Simulation summary

r²SCAN+rVV10 gives AlGaCu2O4 (P-3m1) a bulk modulus of 186 GPa.
r2SCAN predicts that Mn2CoGa (Imm2) has a bulk modulus of 115 GPa.